Simulation summary

hybrid DFT (HSE06) predicts that niobium tetrachloride (space group I4/mmm, tetragonal) has a calculated band gap of 1.41 eV.